First-principles data

At the PBEsol level, tetragonal LaIr2B2N (I4/mmm, tetragonal) (uniaxial strain ∥ [001]: +0.8%) shows a density of states within about 0.2 eV of the Fermi level of 0.199 states/eV per atom, an energy relative to the unstrained cell of 0.622 meV/atom and a uniaxial stress, positive in tension of 2.004 GPa.
According to WC, rhombohedral Lu2IrNi3 (R-3m, rhombohedral) has a density of states within about 0.2 eV of the Fermi level of 0.931 states/eV per atom.
At the optB86b-vdW level, monoclinic HfMo2Se5Te (Cm, monoclinic) shows a density of states within about 0.2 eV of the Fermi level of 0.294 states/eV per atom.
At the PBEsol level, P4Te3 (R-3m) shows a density of states within about 0.2 eV of the Fermi level of 0.175 states/eV per atom, a shear modulus (Hill average) of 40.16 GPa, a Young's modulus (Hill average) of 100.0 GPa, an elastic constant C11 of 122.8 GPa, an elastic constant C12 of 51.13 GPa and an elastic constant C13 of 42.18 GPa.